We ran DFT (r2SCAN) on an O atom (neighbours Ga at 1.84 Å (which has 3 O), Ga at 1.86 Å (4 O), In at 2.18 Å (6 O); 2.9 Å from the defect) at an O vacancy (charge +1; the missing O was bonded to 1 In, 1 Ga and 2 Zn; nearest metals Ga at 1.9 Å, Zn at 2.3 Å, In at 2.4 Å, Zn at 2.4 Å and In at 3.6 Å) in amorphous form of InGaZnO4 (remark: a learned potential made the glass; it may ionize in a larger cell; this form is never the stable one in HSE06) and found that its net s spin on the atom (in its PAW sphere) is 0.005 electrons and its net p spin on the atom (in its PAW sphere) is 0.052 electrons.